Compound	Symmetry	Method	Result
Ga9InY2	P4/mmm	r2SCAN	nearest-neighbour Ga–Ga distance 2.94 Å; closest In–Ga contact distance 3.00 Å; closest Y–Ga contact distance 3.00 Å
AuBa2NRu	P4/mmm	r²SCAN+rVV10	closest Ru–N contact distance 1.89 Å; closest Ba–N contact distance 2.85 Å; closest Ba–Au contact distance 3.42 Å
Cu5Au4Zn2	P2/m	r2SCAN	closest Cu–Zn contact distance 2.49 Å; nearest-neighbour Cu–Cu distance 2.50 Å; closest Cu–Au contact distance 2.65 Å
Mg16InAl12	Cm	r2SCAN	nearest-neighbour Al–Al distance 2.66 Å; closest Mg–Al contact distance 2.86 Å; closest In–Al contact distance 2.88 Å; nearest-neighbour Mg–Mg distance 3.02 Å
AgMnO7P2	P2_1/c	r²SCAN+U	closest P–O contact distance 1.49 Å; closest Mn–O contact distance 1.91 Å; closest Ag–O contact distance 2.39 Å
Cs4H2BrF	Imma	r²SCAN+rVV10	closest Cs–F contact distance 3.05 Å; closest Cs–H contact distance 3.05 Å; closest Cs–Br contact distance 3.44 Å
La3RhPt	P21/m	r2SCAN	closest La–Rh contact distance 2.71 Å; closest La–Pt contact distance 3.07 Å
Mg5Ni	C2/m	r2SCAN	closest Mg–Ni contact distance 2.60 Å; nearest-neighbour Mg–Mg distance 2.97 Å